Calculations on a Ga atom (bonded to 4 O; 3.09 Å from the defect) at an O vacancy (charge +2; the missing O was bonded to 3 Ga; nearest metals Ga at 2.3 Å, Ga at 2.3 Å, Ga at 2.5 Å, Ga at 3.1 Å and Ga at 3.1 Å) in Ga$_{2}$O$_{3}$ (amorphous) with DFT-r2SCAN (remark: such values missed their lab check; a learned potential made the glass) yield a NQCC C_Q for Ga-71 of 13.0 MHz and a quadrupolar asymmetry parameter η$_{Q}$ of 0.35. With LAK on r2SCAN geometries, we obtain for a Ga atom (bonded to 4 O; 2.52 Å from the defect) at interstitial H (charge -1; as a hydroxyl; nearest metals Zn at 2.5 Å, Ga at 2.5 Å, Ga at 2.6 Å, Zn at 2.9 Å and Ga at 3.1 Å) in amorphous In-Ga-Zn-O (In:Ga:Zn = 1:2:1) (remark: such values missed their lab check; a learned potential made the glass; it may ionize in a larger cell; metals trap two of the electrons, and in HSE06 such forms are almost never as stable as charge +1; includes a lasting rearrangement of the glass) a NQCC C_Q for Ga-71 of 8.9 MHz. With HSE06 on r2SCAN geometries, we obtain for a Ga atom (bonded to 4 O at 1.82 to 1.91 Å) in amorphous In-Ga-Zn-O (In:Ga:Zn = 1:3:6) (sample 8, generated by quenching, no defect introduced) (remark: such values missed their lab check; a learned potential made the glass) a NQCC C_Q for Ga-71 of 16.7 MHz. With HSE06 on r2SCAN geometries, we obtain for a Ga atom (bonded to 4 O at 1.82 to 1.88 Å) (the higher in coupling of 2 such) in gallium zinc oxide (amorphous, 5 Ga per 1 Zn) (sample 3, generated by quenching, no defect introduced) (remark: such values missed their lab check; a learned potential made the glass) a NQCC C_Q for Ga-71 of 17.3 MHz. With HSE06 on r2SCAN geometries, we obtain for a Ga atom (bonded to 4 O at 1.84 to 1.90 Å) in amorphous In-Ga-Zn-O (In:Ga:Zn = 2:1:3) (sample 5, generated by quenching, no defect introduced) (remark: such values missed their lab check; a learned potential made the glass) a NQCC C_Q for Ga-71 of -12.8 MHz. With HSE06 on r2SCAN geometries, we obtain for a Ga atom (bonded to 4 O; 2.44 Å from the defect) at interstitial H (charge -1; as a hydroxyl; nearest metals Ga at 2.4 Å, Ga at 2.5 Å, Ga at 2.6 Å, Ga at 2.6 Å and In at 2.8 Å) in indium gallium oxide (amorphous, 1 In per 2 Ga) (remark: such values missed their lab check; a learned potential made the glass; metals trap two of the electrons, and in HSE06 such forms are almost never as stable as charge +1; includes a lasting rearrangement of the glass) a NQCC C_Q for Ga-71 of 28.4 MHz. Calculations on a Ga atom (neighbours O at 1.83, 1.84, 2.00 and 2.18 Å; H at 1.63 Å; nearest metal Ga at 2.93 Å; 1.63 Å from the defect) at an O vacancy holding two H (charge 0; as two H on metals; the missing O was bonded to 2 Ga and 1 Zn; nearest metals Zn at 1.7 Å, Ga at 2.3 Å, Ga at 2.3 Å, Zn at 3.4 Å and Ga at 3.4 Å) in gallium zinc oxide (amorphous, 1 Ga per 2 Zn) with DFT-r2SCAN (remark: such values missed their lab check; a learned potential made the glass) yield a NQCC C_Q for Ga-71 of 20.1 MHz and a quadrupolar asymmetry parameter η$_{Q}$ of 0.82. Calculations on a Ga atom (bonded to 4 O at 1.80 to 2.02 Å) in amorphous In-Ga-Zn oxide (In:Ga:Zn = 2:3:1) (defect-free, quenched sample 6) with DFT-r2SCAN (remark: such values missed their lab check; a learned potential made the glass) yield a NQCC C_Q for Ga-71 of 34.7 MHz and a quadrupolar asymmetry parameter η$_{Q}$ of 0.42. With LAK on r2SCAN geometries, we obtain for a Ga atom (bonded to 4 O; 3.14 Å from the defect) at interstitial H (charge -1; as a hydroxyl; nearest metals Zn at 2.3 Å, Ga at 2.5 Å, Ga at 3.1 Å, Zn at 3.4 Å and Ga at 3.4 Å) in gallium zinc oxide (amorphous, 2 Ga per 1 Zn) (remark: such values missed their lab check; a learned potential made the glass; metals trap two of the electrons) a NQCC C_Q for Ga-71 of -18.7 MHz. With HSE06 on r2SCAN geometries, we obtain for a Ga atom (bonded to 4 O at 1.79 to 1.89 Å) in gallium zinc oxide (amorphous, 1 Ga per 5 Zn) (sample 4, generated by quenching, no defect introduced) (remark: such values missed their lab check; a learned potential made the glass) a NQCC C_Q for Ga-71 of -17.9 MHz. With DFT-r2SCAN, we obtain for a Ga atom (bonded to 4 O; 3.70 Å from the defect) at interstitial H (charge -1; as H on metal; nearest metals Zn at 1.6 Å, Zn at 1.7 Å, Ga at 3.2 Å, Ga at 3.2 Å and Ga at 3.5 Å) in amorphous Ga-Zn oxide (Ga:Zn = 1:1) (remark: such values missed their lab check; a learned potential made the glass; usually not the lowest form at this charge; includes a lasting rearrangement of the glass) a NQCC C_Q for Ga-71 of 5.8 MHz and a quadrupolar asymmetry parameter η$_{Q}$ of 0.77. With HSE06 on r2SCAN geometries, we obtain for a Ga atom (bonded to 4 O; 3.75 Å from the defect) at interstitial H (charge -1; as a hydroxyl; nearest metals Zn at 2.6 Å, Zn at 2.6 Å, In at 2.6 Å, In at 2.6 Å and Ga at 2.7 Å) in amorphous In-Ga-Zn-O (In:Ga:Zn = 5:1:3) (remark: such values missed their lab check; a learned potential made the glass; metals trap two of the electrons, and in HSE06 such forms are almost never as stable as charge +1; includes a lasting rearrangement of the glass) a NQCC C_Q for Ga-71 of 25.0 MHz.